Zn4SSe3 (P3m1), neutral Se vacancy (site 3 of 3), 32-atom cell; GW (G0W0@r2SCAN); calculated largest Eg near the Fermi energy: 2.395 eV; calculated E_gap (HOMO-LUMO): 2.395 eV
Zn₅MgTe₆ (P3m1); DFT-PBEsol; calculated largest Eg near the Fermi energy: 1.270 eV; calculated E_gap (HOMO-LUMO): 1.270 eV
Ga2S2Te (I41md), As substituting for Ga, 1 in 12; DD-r2SCANH; calculated largest Eg near the Fermi energy: 2.779 eV; calculated E_gap (HOMO-LUMO): 2.779 eV
ZrCu₂Rb₂S₄ (P1̄); DFT-HSE06; calculated largest Eg near the Fermi energy: 0.823 eV; calculated E_gap (HOMO-LUMO): 0.823 eV
Ga₇P₄As₃ (Imm2), Pb(Ga) (next to 3 As and 1 P), 1 out of 14; WC; calculated largest Eg near the Fermi energy: 0.389 eV; calculated E_gap (HOMO-LUMO): 0.000 eV
Sr3InRhO6 (R-3c), Sn substituting for Rh, 1 in 4; r2SCAN+rVV10; calculated largest Eg near the Fermi energy: 1.806 eV; calculated E_gap (HOMO-LUMO): 0.000 eV
ordered Cd₀.₆Hg₀.₄Se (Cm), neutral Vac(Se) (site 3 of 3), cell size N_atoms = 30; SCAN0; calculated largest Eg near the Fermi energy: 2.135 eV; calculated E_gap (HOMO-LUMO): 2.135 eV
InSiTe₃, P(Si) in a sheet, 1 out of 6; DFT-r2SCAN; calculated largest Eg near the Fermi energy: 0.947 eV; calculated E_gap (HOMO-LUMO): 0.000 eV